{"compound": "monoclinic In₆Al₂N₅As₃", "space_group": "Cm", "method": "DFT-HSE06", "calculated E_g [eV]": 0.0}
{"compound": "monoclinic V₄NiPd", "space_group": "P2/m", "method": "DFT (LDA)", "calculated E_g [eV]": 0.0}
{"compound": "paramontroseite VO₂", "system": "+2% biaxial strain in the (001) plane", "method": "DFT-r2SCAN", "calculated E_g [eV]": 0.0, "observed": "unstrained VO2 (monoclinic M): band gap 0.7 eV (approximate, insulating low-temperature phase)"}
{"compound": "Al4In3Ga", "space_group": "P4/mmm", "method": "DFT-HSE06", "calculated E_g [eV]": 0.0}
{"compound": "SrMgF4", "space_group": "I41/a", "method": "DFT-PBEsol", "calculated E_g [eV]": 6.7}
{"compound": "monoclinic MgCu₂SiS₂Te₂", "space_group": "C2", "method": "DFT-PBEsol", "calculated E_g [eV]": 1.2}
{"compound": "trigonal PtNiCuAl₃", "space_group": "P3m1", "system": "-2.4% uniaxial strain along [1-100]", "method": "DFT-PBEsol", "calculated E_g [eV]": 0.0}
{"compound": "trigonal Th₂As₂Se", "space_group": "P-3m1", "method": "DFT-r2SCAN", "calculated E_g [eV]": 0.6}